Simulation summary

isolated W adatom on W-doped Mo(110) (25% substitution in the first layer) by RPBE (remark: the same calculation in r2SCAN+rVV10 missed its lab check on metal adatoms; the added element's arrangement is assumed) => adsorption energy from the free atom (negative if bound) -6.145 eV
single adatom of W on the Cu(100) substrate capped with one pseudomorphic Zn layer by RPBE (remark: the same calculation in r2SCAN+rVV10 missed its lab check on metal adatoms; the adatom is metastable, as it's lower once it enters or rearranges the surface; functionals disagree on its spin; the added element's arrangement is assumed) => adsorption energy from the free atom (negative if bound) -2.695 eV
individual Ru adatom on a one-atom-thick Co overlayer lattice-matched to its Ru(0001) substrate by RPBE (remark: the same calculation in r2SCAN+rVV10 missed its lab check on metal adatoms; the adatom is metastable, as it's lower once it enters or rearranges the surface; it's partly embedded in the top layer; functionals disagree on its spin; the added element's arrangement is assumed) => adsorption energy from the free atom (negative if bound) -4.436 eV
adsorbed Mo monomer on a pseudomorphic Cu double layer on Ir(111) by PBEsol (remark: the same calculation in r2SCAN+rVV10 missed its lab check on metal adatoms; the adatom is metastable, as it's lower once it enters or rearranges the surface; functionals disagree on its spin; the added element's arrangement is assumed) => adsorption energy from the free atom (negative if bound) -3.261 eV